DFT results

4H-SiC with a La0.5Y0.5O0.91N0.39 overlayer | r²SCAN with hybrid band edges (remark: a learned potential made the glass) | valence band discontinuity (barrier for holes): 0.100 eV
cubic Li3Sb(111)/cubic SiC2N4(111) heterojunction | r²SCAN+rVV10 with HSE06 band edges | valence band step from the substrate to the film: 3.54 eV | conduction band step from the substrate to the film: -0.995 eV